formula	system	functional	remark	C 1s core ionization energy (relative to the vacuum level of the surface with no adsorbate, calibrated using one experimental peak) [eV]
α-cristobalite SiO2(101) surface with 4.9 single silanol groups per nm²	C atom (in C10H10LaO3; bonded to H and 2 C; C-C 1.38 to 1.42 Å) of the adsorbed product of the step O-La(C5H5)2* + O3 → O-La(C5H5)(C5H5O3)* (earlier: LaCp3 binds at O-H and loses Cp as CpH), adsorbed at a surface density of 0.61 × 10¹⁴ per cm²	r²SCAN ΔSCF on r²SCAN+rVV10 geometries	its lab check passed, but had no case like this; the product may have lower forms; less sure, as electrons probably drifted into a level that the hole pulls down	289.90